DFT results

ordered CdSe0.75S0.25 in P-43m, #215 by r2SCAN+rVV10 => D_calc 5.42 g/cc, energy relative to competing phases 5 meV/atom, cohesive energy per atom 2.79 eV/atom
AlB2-type yttrium diboride in P6/mmm, #191 by DFT (PBEsol) => D_calc 5.17 g/cc, energy relative to competing phases -27 meV/atom, DOS(EF) 0.33 per eV per atom; vs measured: density 5.05 g/cm³ (AlB2 type, calculated from the unit cell)
Mg2CdTe3 in Cc, #9 by DFT (r2SCAN) => D_calc 4.40 g/cc, energy relative to competing phases 2 meV/atom, cohesive energy per atom 2.78 eV/atom
ErPdGa5 in P4/mmm, #123 by DFT (r2SCAN) => D_calc 8.17 g/cc, energy relative to competing phases 25 meV/atom, DOS(EF) 0.32 per eV per atom
Lu6WO12 in R-3 by DFT (r2SCAN) => D_calc 9.76 g/cc, energy relative to competing phases -10 meV/atom, cohesive energy per atom 7.18 eV/atom
Sr2SnS4 in Ama2, #40 by DFT (r2SCAN) => D_calc 3.66 g/cc, energy relative to competing phases 16 meV/atom, cohesive energy per atom 4.30 eV/atom; vs measured: Sr2SnS4 (orthorhombic): density 3.76 g/cm³ (X-ray density)
ZnMn2O4 in I41/amd by r2SCAN+U => D_calc 5.24 g/cc, energy relative to competing phases -14 meV/atom; vs measured: density 5.23 g/cm³ (hetaerolite, calculated from X-ray cell)
ZrIrAs in Pnma, #62 by DFT (r2SCAN) => D_calc 11.93 g/cc, energy relative to competing phases 77 meV/atom, cohesive energy per atom 6.21 eV/atom, DOS(EF) 0.13 per eV per atom
Li2MgGeTe4 in I-4, #82 by DFT (r2SCAN) => D_calc 4.09 g/cc, energy relative to competing phases 8 meV/atom, cohesive energy per atom 2.96 eV/atom
Suzuki-type Li6MgBr8 in Fm-3m by r2SCAN+rVV10 => D_calc 3.63 g/cc, energy relative to competing phases 0 meV/atom, cohesive energy per atom 3.29 eV/atom
Na3V3O8 in P-3m1, #164 by DFT (r2SCAN) => D_calc 3.32 g/cc, cohesive energy per atom 5.33 eV/atom
Ti4MnSb2 in I4/mcm, #140 by DFT (r2SCAN) => D_calc 6.08 g/cc, energy relative to competing phases 24 meV/atom, cohesive energy per atom 4.33 eV/atom, DOS(EF) 0.41 per eV per atom
Cs2Pd3 in C2/m by DFT (r2SCAN) => D_calc 4.73 g/cc, energy relative to competing phases -55 meV/atom, cohesive energy per atom 2.79 eV/atom, DOS(EF) 0.50 per eV per atom
Ba2LaReO6 in Fm-3m, #225 by DFT (r2SCAN) => D_calc 7.22 g/cc, energy relative to competing phases 41 meV/atom, cohesive energy per atom 6.07 eV/atom, DOS(EF) 0.42 per eV per atom
Cs2SnBi2 in Ibam by r2SCAN+rVV10 => D_calc 5.47 g/cc, energy relative to competing phases 12 meV/atom, cohesive energy per atom 2.46 eV/atom
V2PdC in P6_3/mmc, #194 by DFT (r2SCAN) => D_calc 7.80 g/cc, energy relative to competing phases 23 meV/atom, cohesive energy per atom 5.75 eV/atom, DOS(EF) 0.75 per eV per atom
Y4CoTe in Pnma, #62 by DFT (r2SCAN) => D_calc 5.71 g/cc, energy relative to competing phases 46 meV/atom, cohesive energy per atom 4.45 eV/atom, DOS(EF) 0.49 per eV per atom
RaAlSi5O2N7 in P1 by DFT (r2SCAN) => D_calc 4.42 g/cc, energy relative to competing phases -10 meV/atom, cohesive energy per atom 6.00 eV/atom
rock-salt cesium hydride in Fm-3m, #225 by DFT (r2SCAN) => D_calc 3.43 g/cc, cohesive energy per atom 1.77 eV/atom; vs measured: density 3.41 g/cm³ (rock salt, X-ray density), cohesive energy 82.7 kcal/mol (298 K)
RbTmW2O8 in C2/c by hybrid DFT (HSE06) => D_calc 7.88 g/cc, energy relative to competing phases 17 meV/atom
Sb2Te2S in R-3m, #166 by r2SCAN+rVV10 => D_calc 5.85 g/cc, energy relative to competing phases 5 meV/atom, cohesive energy per atom 2.90 eV/atom
TaVGa in Imma by DFT (r2SCAN) => D_calc 11.02 g/cc, energy relative to competing phases 44 meV/atom, cohesive energy per atom 5.40 eV/atom, DOS(EF) 0.61 per eV per atom
ZrNbB2 in Amm2, #38 by DFT (r2SCAN) => D_calc 6.86 g/cc, energy relative to competing phases 46 meV/atom, cohesive energy per atom 6.89 eV/atom, DOS(EF) 0.35 per eV per atom
sodium iodate in R3m, #160 by DFT (r2SCAN) => D_calc 3.68 g/cc, energy relative to competing phases 94 meV/atom, cohesive energy per atom 3.03 eV/atom; vs measured: NaIO3 (orthorhombic, Pnma): density 4.28 g/cm³ (298 K)